DFT results

At the r2SCAN level, lithium interstitial in amorphous Ta4N (relaxed from the largest voids, mean over sites) (remark: not checked against measurements; a learned potential made the glass) shows a solution energy (against bulk Li) of 0.34 eV.
According to harmonic transition-state theory on optB88-vdW//rev-vdW-DF2, the reaction CH2CC* → CHCC* + H* on Al-terminated NiAl(100) (remark: the same calculation in rev-vdW-DF2 missed its lab check on barriers) has a log10 of the forward rate constant in s⁻¹ (200 °C) of 0.4, a log10 of the forward rate constant in s⁻¹ (300 °C) of 2.7, a log10 of the forward rate constant in s⁻¹ (400 °C) of 4.4 and a log10 of the backward rate constant in s⁻¹ (300 °C, per site at unit coverages) of -0.1.